First-principles data

compound & symmetry & system & functional & remark & result \\
\hline
O2Pr2S & P-3m1 & - & r2SCAN meta-GGA & - & square root of the per-axis mean-square displacement (MSD) of Pr at 298 K 0.066 Å; square root of the per-axis mean-square displacement (MSD) of O at 298 K 0.079 Å; square root of the per-axis mean-square displacement (MSD) of S at 298 K 0.079 Å \\
Ta2Co2GaSb & I-42d & - & r2SCAN meta-GGA & - & square root of the per-axis mean-square displacement (MSD) of Ta at 298 K 0.055 Å; square root of the per-axis mean-square displacement (MSD) of Co at 298 K 0.057 Å; square root of the per-axis mean-square displacement (MSD) of Ga at 298 K 0.065 Å; square root of the per-axis mean-square displacement (MSD) of Sb at 298 K 0.056 Å \\
LaP7 & P21/c & electrons & r2SCAN with spin–orbit coupling & The undoped crystal's own electrons and holes change the coefficient by 10 μV/K or more up to 10¹⁸ per cm³ at 900 K, and the second set's often at heavier doping and lower temperature too. Those values hang on the gap, and on giving electrons and holes the same relaxation time. r2SCAN usually makes a gap too narrow. HSE06 gives these bands a gap of 1.43 eV & maximum S²σ/τ at 300 K 8.1 ×10¹⁰ W/(m K² s); maximum S²σ/τ at 600 K 20 ×10¹⁰ W/(m K² s); maximum S²σ/τ at 900 K 29 ×10¹⁰ W/(m K² s) \\
LaO4V & P4/nbm & holes & r2SCAN with spin–orbit coupling & - & Seebeck coefficient at 900 K and a carrier concentration of 1e+18 cm⁻³ 872 μV/K; Seebeck coefficient at 900 K and a carrier concentration of 1e+19 cm⁻³ 674 μV/K; Seebeck coefficient at 900 K and a carrier concentration of 1e+20 cm⁻³ 476 μV/K; Seebeck coefficient at 900 K and a carrier concentration of 1e+21 cm⁻³ 277 μV/K \\